Simulation summary

Formula, System, Method, Remark, Result
"bare cubic TaN(100), distorted", "reaction Ru(chd)(CO)3 → RuC9H8O3* (in which its C bonds to the surface's N; Ru(chd)(CO)3 = tricarbonyl(1,3-cyclohexadiene)ruthenium), 1.54 nm² cell", r²SCAN+rVV10, a structure isn't fully relaxed; the ideal slab's distortion is peculiar to this cell, Bader charge of the reacting N atom at the transition state -1.35 e
amorphous Si3N4 with 4.3 NH2 and 4.3 NH per nm², "reaction Ru(tmm)(CO)3 → Ru(tmm)(CO)2* + CO (Ru(tmm)(CO)3 = tricarbonyl(trimethylenemethane)ruthenium) at a full inhibitor layer of 1,2-ethanedithiol (bound by ethanedithiol + NH2* → C2H5S2* + NH3; 3.4 per nm²), 1.16 nm² cell", r²SCAN+rVV10, one patch of a glass that a learned potential made; the reference layer relaxed to a lower form; the slab has a lower form, Bader charge of the reacting N atom at the transition state -1.97 e; Bader charge of the reacting Ru atom at the transition state 0.81 e; Bader charge of the reacting C atom at the transition state 1.18 e